Ba<sub>3</sub>O<sub>9</sub>SnZr<sub>2</sub> (P4/mmm), under 4 GPa
functional: HSE06@PBE
theoretical electronic band gap: 4.54 eV

silica (C2), biaxial ε<sub>∥</sub> = +1.5%, (001) plane
functional: HSE06@PBE
theoretical electronic band gap: 7.36 eV
experiment: unstrained SiO2 (phase not stated): band gap = 9.0 eV (indirect)

Ge5C3 (Pm)
functional: DFT-PBE
theoretical electronic band gap: 0.00 eV

Na5AuO2S (P4/mmm)
functional: PBE0@PBE
theoretical electronic band gap: 4.06 eV